1. amorphous In-Zn mixed oxide with a molar In-to-Zn ratio of 5:1, metal atom (of those within 4 Å) whose 1s level changes most at interstitial H (charge +1): r²SCAN (remark: such values missed their lab check; a learned potential made the glass; some sites include a lasting rearrangement of the glass) size of the quadrupole coupling C_Q of ⁶⁷Zn (mean over 7 sites where that is Zn) 26.4 MHz, size of the quadrupole coupling C_Q of ⁶⁷Zn (lowest of 7 sites where that is Zn) 16.5 MHz, size of the quadrupole coupling C_Q of ⁶⁷Zn (highest of 7 sites where that is Zn) 55.4 MHz, scatter (1σ) of the size of the quadrupole coupling C_Q of ⁶⁷Zn (over 7 sites where that is Zn) 14.9 MHz
2. amorphous In-Zn oxide (In:Zn = 1:2), H atom (neighbours Zn at 1.78 Å (which has 4 O), In at 1.86 Å (4 O), In at 2.33 Å (5 O); nearest O at 2.43 and 2.45 Å) at an O vacancy with one H 2.9 Å away (charge -1; as H on metal; the missing O was bonded to 1 In and 3 Zn; the metals nearest to the vacant site are Zn at 1.5 Å, Zn at 1.6 Å, Zn at 1.9 Å, In at 2.7 Å and In at 2.9 Å): LAK on r2SCAN geometries (remark: such values missed their lab check, which had only other elements; a learned potential made the glass; metals trap two of the electrons, and in HSE06 such forms are almost never as stable as charge +1) quadrupole coupling C_Q of ²H -0.041 MHz, field-gradient asymmetry η 0.54
3. amorphous SiO2 with 4.1 OH per nm², band of the rock of CH2 bonded to C and N (mixed with the rock of CH3 bonded to C; 2 modes per cell) at the reacting site after the step O-H* + SiMe3(NEt2) → O-SiMe2(NEt2)* + CH4, 1.5 nm² cell: PBEsol (remark: not checked against measurements; one small patch, and a learned potential made the glass; the product may have lower forms; rough, from few k-points) infrared intensity (per cell, summed over both in-plane directions) 23 km/mol
4. InP, gold interstitial (Au_i), [defect] = 1×10²⁰ cm⁻³, q = +1, ignoring scattering from mobile carriers: PBEsol (partly with r2SCAN force constants) + T-matrix and Boltzmann transport (remark: the same calculation in r2SCAN missed its lab check on dopants that give free carriers; the defect's scattering is probably a little low; rough, as an atom is too loosely held to be harmonic) lattice thermal conductivity at 300 K (with only the defect's force-constant change, as if it had no mass) 17.9 W/(m K)
5. beta-Ga2O3, substitutional rhodium impurity at the gallium site (Rh_Ga), charge +2, spin 1, on the Ga site with 6 O at a mean 2.00 Å, about Cs symmetry, nucleus: Ga with 4 O at 1.81 to 1.91 Å, 3.41 Å from the atom with the most spin, mean of 2 alike: DD-PBE0 on HSE06 geometries quadrupole coupling eQVzz/h of ⁶⁹Ga 28.6 MHz, net spin on the atom (in its Voronoi cell) -0.001 electrons
6. LaCl3(10-10), reaction La* + 3 Cl* + HBr(g) → La vacancy + LaCl2Br(g) + HCl(g) at a top La atom (originally bonded to 8 Cl), 1.96 nm² cell: rev-vdW-DF2//r2SCAN+rVV10 (remark: r2SCAN+rVV10 missed its lab check on which materials etch) overall reaction energy per atom removed 4.47 eV
7. monoclinic ZrO2(001) hydroxylated to 7.5 bridged OH groups/nm², N atom (in C6H18HfN3; bonded to 2 C and Hf; one of 2 alike) of the adsorbed product of the step O-H* + Hf(NMe2)4 → O-Hf(NMe2)3* + HNMe2, surface coverage 0.93 nm⁻²: HSE06 ΔSCF on r2SCAN+rVV10 geometries (remark: its lab check passed, but had no case like this; the product may have lower forms) core-level N 1s binding energy (from the vacuum level of the adsorbate-free surface, calibrated to one measured line) 402.33 eV
8. Si diffusion along the bcc Mo Σ3[1-10](111) STGB: r²SCAN (remark: this method missed its lab check) energy of the substitutional Si above the most stable state of Si there 0.00 eV, energy of the Si interstitial or interstitialcy above the most stable state of Si there 0.11 eV
9. ZnF2(110) carrying one additional ZnF2 formula unit, reaction Zn(OCH3)* + F* + Si(CH3)3(OCH3)(g) → Zn(OCH3)2* + SiF(CH3)3(g) at the added Zn atom (originally bonded to 5 F), A = 1.65 nm² per surface cell: HSE06-D3(BJ)//r2SCAN+rVV10 (remark: not checked against measurements) reaction energy of the ligand's uptake -0.36 eV
10. β-Si3N4(0001) with 6.0 NH2/nm² and 6.0 NH/nm², band of the antisymmetric N-H stretch of weakly hydrogen-bonded NH2 bonded to Si (6 modes per cell) at the reacting site before the step N-H* + HfBr4 → N-HfBr3* + HBr, A_cell = 1.5 nm²: PBEsol mean length of the stretching bonds 1.023 Å
11. Ge, cobalt interstitial (Co_i), charge state +1, 2 unpaired electrons, free-carrier scattering neglected, defect concentration 1 × 10²⁰ cm⁻³: HSE06 (partly with r2SCAN force constants) + T-matrix and Boltzmann transport (remark: the same calculation in r2SCAN missed its lab check on dopants that give free carriers; leaves out scattering by the defect's spin or reorientation) mean phonon-defect scattering rate (0.5 THz) 0.0087 ns⁻¹, mean phonon-defect scattering rate (1 THz) 0.19 ns⁻¹, mean phonon-defect scattering rate (1.5 THz) 1.6 ns⁻¹, mean phonon-defect scattering rate (2 THz) 12 ns⁻¹, mean phonon-defect scattering rate (3 THz) 18 ns⁻¹, mean phonon-defect scattering rate (4 THz) 52 ns⁻¹
12. NF3 adsorption on fluorinated bixbyite In2O3(111), bridging F coverage 3.4 nm⁻², coverage 0.56 per nm², reacted: split into NO (with O from the surface, unbound) and 3 × F (on In), 3 F-N bonds opened: HSE06-D3//r2SCAN+rVV10 (remark: not checked against measurements; other products may be lower) reactive adsorption energy from the gas (negative if exothermic) -4.27 eV
13. amorphous In-Ga-Zn-O (In:Ga:Zn = 1:1:2), O atom (bonded to 2 In and 2 Zn; 3.72 Å from the defect) at an O vacancy (charge 0; the missing O was bonded to 1 Ga and 2 Zn; nearest metals Zn at 1.6 Å, Ga at 1.6 Å, Zn at 2.1 Å, Zn at 3.3 Å and Ga at 3.3 Å): r²SCAN (remark: such values missed their lab check; a learned potential made the glass; includes a lasting rearrangement of the glass) quadrupole coupling C_Q of ¹⁷O -3.21 MHz, field-gradient asymmetry η 0.62
14. reaction GeH(GeH3)(OH)-GeH3 + NH2O⁻ (Ge-Ge cleavage, aqueous, Ge cluster model), associative pathway, 3 additional explicit waters, etchant concentration 1 mol/L: PBE0-D3(BJ)/SMD//B3LYP-D4 (remark: this method missed its lab check; ωB97M-V's barriers for Ge and SiGe are far above those from measured etch rates) Gibbs energy barrier at 25 °C (largest rise from the reactants or any minimum reached first) 73.5 kJ/mol, log10 of the Eyring rate per bond in s⁻¹ (25 °C, 1 mol/L of etchant) -0.1
15. ZrHfO4 (space group Pc, #7), substitutional yttrium impurity at the zirconium site paired with a substitutional carbon impurity at the oxygen site (Y_Zr–C_O), polar orthorhombic phase, Hf and Zr in alternate (001) planes, charge 0, spin 1/2, on the O site with 2 Hf and 1 Zr at a mean 2.11 Å, about C1 symmetry, nucleus: Zr with 7 O at 2.00 to 2.27 Å and 1 C at 2.73 Å, 2.73 Å from the atom with the most spin: HSE06 (remark: this charge is never the stable one; the isotropic part is numerically unsure by about 3 MHz; the isotropic part lacks core polarization) principal ⁹¹Zr hyperfine value (smallest in size) 3.14 MHz, principal ⁹¹Zr hyperfine value (middle in size) 5.92 MHz, principal ⁹¹Zr hyperfine value (largest in size) 6.57 MHz
16. Ge4Se3S (space group P-1), Sb on S's site, an ordered alloy, with the pure elements as reservoirs: HSE06 (remark: not checked against measurements) formation energy with Fermi level in mid gap 1.38 eV, most stable charge with Fermi level in mid gap -1 e, formation energy with Fermi level at valence band top (charge 0) 1.76 eV, formation energy with Fermi level at valence band top (charge -1) 2.11 eV